First-principles data

Cu4IrSc5 [P4/mmm, no. 123] was studied in DFT-r2SCAN, where its EFG tensor eigenvalue Vzz for Ir equals -2.56 ×10²¹ V/m², its electric field gradient asymmetry η at the iridium nucleus equals 0.00, its Ir quadrupolar coupling constant CQ (absolute value) equals 50.5 MHz and its highest Ir NQR frequency equals 25.3 MHz.
AuIrBa2Ge [P4/nmm, no. 129] was studied in DFT-r2SCAN, where its EFG tensor eigenvalue Vzz for Ir equals -0.32 ×10²¹ V/m², its electric field gradient asymmetry η at the iridium nucleus equals 0.00, its Ir quadrupolar coupling constant CQ (absolute value) equals 6.24 MHz, its highest Ir NQR frequency equals 3.12 MHz, its EFG tensor eigenvalue Vzz for Au equals -24.5 ×10²¹ V/m² and its electric field gradient asymmetry η at the gold nucleus equals 0.00.
Within DFT-r2SCAN, PtPd5Ba8 [I-4, no. 82] is found to have an EFG tensor eigenvalue Vzz for Pt of -11.1 ×10²¹ V/m² and an electric field gradient asymmetry η at the platinum nucleus of 0.00.
AuCu5Ge2 [I4/mmm, no. 139] was studied in DFT-r2SCAN, where its EFG tensor eigenvalue Vzz for Au equals -11.2 ×10²¹ V/m², its electric field gradient asymmetry η at the gold nucleus equals 0.00, its Au quadrupolar coupling constant CQ (absolute value) equals 148 MHz and its highest Au NQR frequency equals 73.8 MHz.
IrNiCa2 [R3m, no. 160] was studied in r²SCAN+rVV10, where its EFG tensor eigenvalue Vzz for Ir equals 8.98 ×10²¹ V/m² and its electric field gradient asymmetry η at the iridium nucleus equals 0.00.
Within DFT-r2SCAN, Pt4Sc3Ge4 [Immm, no. 71] is found to have an EFG tensor eigenvalue Vzz for Pt of -12.4 ×10²¹ V/m² and an electric field gradient asymmetry η at the platinum nucleus of 0.03.
GaPtZrSc [Amm2, no. 38] was studied in DFT-r2SCAN, where its EFG tensor eigenvalue Vzz for Pt equals 28.1 ×10²¹ V/m² and its electric field gradient asymmetry η at the platinum nucleus equals 0.38.
Within DFT-r2SCAN, ordered Ta0.5Nb2.5Pt [P-4m2, no. 115] is found to have an EFG tensor eigenvalue Vzz for Pt of -1.97 ×10²¹ V/m² and an electric field gradient asymmetry η at the platinum nucleus of 0.19.